Calculated properties

formula, system, theory, remark, result
the reaction SiH2* → SiH* + H* on Si/Ti-terminated C54-TiSi2(131) (axes a < b < c), -, optB88-vdW//rev-vdW-DF2, the same calculation in rev-vdW-DF2 missed its lab check, "E_TS − E_IS, with the adsorbed reactant as initial state 0.34 eV"
isolated slab with 8 metal-atom layers built from bulk ferroelectric Pca21 Hf0.5Zr0.5O2 in the (101) orientation, "polar axis c, Hf and Zr in alternate planes, with 1 × (O replaced by 2 F) on each face per 37 Å² cell", r²SCAN on r²SCAN+rVV10 geometries, not checked against measurements, ΔE_bulk of the parent phase relative to the m-phase (P21/c) 54.6 meV per cation